Q: What does DFT (r2SCAN) give for MgZnO2 (Pmc2₁) containing 6.6×10²⁰ cm⁻³ Sn dopants on Mg sites (Sn occupancy of 3.12% of the Mg sites) (ordered alloy, periodic array of neutral dopants, at the undoped r2SCAN lattice, site symmetry m) (remark: not checked against measurements)?
A: The average Sn nearest-neighbor distance is 2.257 angstrom, the shortest distance from Sn to an atom in its first coordination shell is 2.129 angstrom, the longest Sn nearest-neighbor bond length is 2.626 angstrom, the shift of Sn away from its nominal lattice site is 0.20 angstrom and the mean bond distance between the atom to be replaced and its first neighbours in the perfect host crystal is 1.964 angstrom.